| Compound | Symmetry | Method | Volume [Å³/atom] |
|---|---|---|---|
| tetragonal ordered NiZr$_{0.25}$Ti$_{0.75}$ | I4/mmm | SevenNet-l3i5 (machine-learned potential) | 14.4 |
| SrNiAs2 | Cmcm | DFT-r2SCAN | 20.0 |